{"formula": "B2 ZrRu(110) slab", "sg": "Pm-3m, No. 221", "xc": "DFT (PBE)", "γ_surf [J m⁻²]": 2.1}
{"formula": "Y4Sb3 (yttrium antimonide)", "sg": "I-43d, No. 220", "case": "(100) surface, another termination", "xc": "DFT (PBE)", "γ_surf [J m⁻²]": 0.9}
{"formula": "BaRh2B2H(001) slab", "sg": "I4/mmm, No. 139", "xc": "r2SCAN meta-GGA", "γ_surf [J m⁻²]": 0.5}
{"formula": "Na3Bi4Te8", "sg": "P-3m1", "case": "(01-13) surface", "xc": "r2SCAN meta-GGA", "γ_surf [J m⁻²]": 0.2}